Q: What does rev-vdW-DF2 give for the band of the symmetric C-H stretch of CH3 bonded to N (6 modes per cell) at the reacting site after the step O-H* + Hf(NMe2)4 → O-Hf(NMe2)3* + HNMe2 on Si0.5Ge0.5(100), with OH on each dimer's Si and H on its Ge, on alternate sides of the row (1.2 nm² cell) (remark: not checked against measurements; one random arrangement of the alloy; the product may have lower forms)?
A: The absolute IR intensity A per cell (E-field perpendicular to the surface) is 51 km/mol.

Q: What does hybrid DFT (HSE06) give for Pd at the Ti position in rutile TiO2 (P4_2/mnm) (charge -2, spin 1, about D2h symmetry, nucleus: Ti with 6 O at 1.86 to 2.01 Å, 2.93 Å from the atom with the most spin, mean of 2 alike) (remark: hardly checked against measurements for such a metal; the orbital term is left out, and may be large)?
A: The ⁴⁷Ti anisotropic hyperfine coupling b (A∥ = a + 2b) is 0.13 MHz.

Q: What does r2SCAN+rVV10//rev-vdW-DF2 give for the reaction Ru(cymene)(tmm)* → Ru(cymene)* + tmm* on Ru(0001) precovered with 7.5 CO per nm² (1.59 nm² cell, cymene: p-cymene, tmm: trimethylenemethane) (remark: the same calculation in rev-vdW-DF2 missed its lab check on clean surfaces' barriers; the path may rise further; only an estimate, as no saddle converged)?
A: The activation barrier relative to the adsorbed reactant is 0.91 eV.

Task: estimate the DFT (r2SCAN) result for an O atom (bonded to 1 In and 3 Zn; 3.81 Å from the defect) at an O vacancy with one H 2.9 Å away (charge -1; as H on metal; the missing O was bonded to 4 Zn; the metals nearest to the vacant site are Zn at 1.5 Å, Zn at 1.6 Å, Zn at 1.8 Å, Zn at 2.3 Å and Zn at 3.2 Å) in In-Zn-O in the amorphous phase (In:Zn at. ratio 1:2) (remark: such values missed their lab check; a learned potential made the glass; it may ionize in a larger cell; metals trap two of the electrons, and in HSE06 such forms are almost never as stable as charge +1; the sign means little, as η is near 1).
Answer: electric quadrupole coupling constant C_Q of the O-17 nucleus 2.69 MHz and electric field gradient asymmetry parameter 0.91